Computed values

We ran HSE06 + SOC on Sc2TeS2 (space group Immm, #71) and found that its undoped electrical conductivity over relaxation time at 900 K is 0.00087 ×10¹⁸ per Ω m s. We ran r²SCAN + SOC on CaPtP (space group Pmc2_1, #26) (remark: The undoped crystal's own electrons and holes change the coefficient by 10 μV/K or more up to 10²⁰ per cm³ at 300 K, up to 10²⁰ at 600 K and up to 10²¹ at 900 K, and the second set's often at heavier doping and lower temperature too. Those values, of which some even have their sign reversed, hang on the overlap, and on giving electrons and holes the same relaxation time. r2SCAN can close a real gap. HSE06 gives these bands no gap) and found that its a-axis electrical conductivity per relaxation time σ/τ of the undoped material at 300 K is 12 ×10¹⁸ per Ω m s, its a-axis electrical conductivity per relaxation time σ/τ of the undoped material at 600 K is 15 ×10¹⁸ per Ω m s, its a-axis electrical conductivity per relaxation time σ/τ of the undoped material at 900 K is 20 ×10¹⁸ per Ω m s, its intrinsic σ/τ along b at 300 K is 12 ×10¹⁸ per Ω m s, its intrinsic σ/τ along b at 600 K is 14 ×10¹⁸ per Ω m s and its intrinsic σ/τ along b at 900 K is 15 ×10¹⁸ per Ω m s. When KCuZrS3 (space group Cmcm) is calculated with r²SCAN + SOC (remark: The undoped crystal's own electrons and holes change the coefficient by 10 μV/K or more up to 10¹⁹ per cm³ at 900 K, and the second set's often at heavier doping and lower temperature too. Those values hang on the gap, and on giving electrons and holes the same relaxation time. r2SCAN usually makes a gap too narrow. HSE06 gives these bands a gap of 1.49 eV), the undoped electrical conductivity over relaxation time at 600 K is 0.0036 ×10¹⁸ per Ω m s and the undoped electrical conductivity over relaxation time at 900 K is 0.088 ×10¹⁸ per Ω m s. When ordered CuIn0.5Ga0.5O2 (space group P-3m1, #164) is calculated with r²SCAN + SOC (remark: The undoped crystal's own electrons and holes change the coefficient by 10 μV/K or more up to 10¹⁸ per cm³ at 600 K and up to 10¹⁹ at 900 K, and the second set's often at heavier doping and lower temperature too. Those values, of which some even have their sign reversed, hang on the gap, and on giving electrons and holes the same relaxation time. r2SCAN usually makes a gap too narrow. HSE06 gives these bands a gap of 1.86 eV), the a-axis electrical conductivity per relaxation time σ/τ of the undoped material at 600 K is 0.0080 ×10¹⁸ per Ω m s, the a-axis electrical conductivity per relaxation time σ/τ of the undoped material at 900 K is 0.17 ×10¹⁸ per Ω m s, the intrinsic c-axis conductivity per unit relaxation time (σc/τ) at T = 600 K is 0.0067 ×10¹⁸ per Ω m s and the intrinsic c-axis conductivity per unit relaxation time (σc/τ) at T = 900 K is 0.14 ×10¹⁸ per Ω m s. When gamma-dysprosium trihydride is calculated with r²SCAN + SOC (remark: The undoped crystal's own electrons and holes change the coefficient by 10 μV/K or more up to 10¹⁹ per cm³ at 300 K, up to 10¹⁹ at 600 K and up to 10²⁰ at 900 K, and the second set's often at heavier doping and lower temperature too. Those values hang on the gap, and on giving electrons and holes the same relaxation time. r2SCAN can close a real gap. In the DFT code and without spin-orbit coupling, HSE06 gives these bands a gap of 0.22 eV), the undoped electrical conductivity over relaxation time at 300 K is 1.3 ×10¹⁸ per Ω m s, the undoped electrical conductivity over relaxation time at 600 K is 2.7 ×10¹⁸ per Ω m s and the undoped electrical conductivity over relaxation time at 900 K is 4.4 ×10¹⁸ per Ω m s. When Sr2WN3 (space group P-1, #2) is calculated with HSE06 + SOC, the undoped electrical conductivity over relaxation time at 900 K is 0.00037 ×10¹⁸ per Ω m s. We ran r²SCAN + SOC on TlTmS2 (space group R-3m, #166) and found that its undoped electrical conductivity over relaxation time at 900 K is 0.00097 ×10¹⁸ per Ω m s. When eta-Ta2N3 (space group Pnma, #62) is calculated with HSE06 + SOC, the intrinsic c-axis conductivity per unit relaxation time (σc/τ) at T = 300 K is 52 ×10¹⁸ per Ω m s, the intrinsic c-axis conductivity per unit relaxation time (σc/τ) at T = 600 K is 53 ×10¹⁸ per Ω m s and the intrinsic c-axis conductivity per unit relaxation time (σc/τ) at T = 900 K is 55 ×10¹⁸ per Ω m s.